Simulation summary

wurtzite AlN (space group P63mc, hexagonal), point defect Sr_Al, net charge -1 e
functional: DFT-r2SCAN
remark: such values missed their lab check, which had only other elements
initial-state Al 2p binding-energy shift from the perfect crystal (one atom 3.1 Å from the defect's centre): -0.50 eV
initial-state Al 2p binding-energy shift from the perfect crystal (mean over 9 atoms 3.2 Å from the defect's centre, the lower in value of 2 sorts there): -0.65 eV
initial-state Al 2p binding-energy shift from the perfect crystal (mean over 2 atoms 3.2 Å from the defect's centre, the higher in value of 2 sorts there): -0.52 eV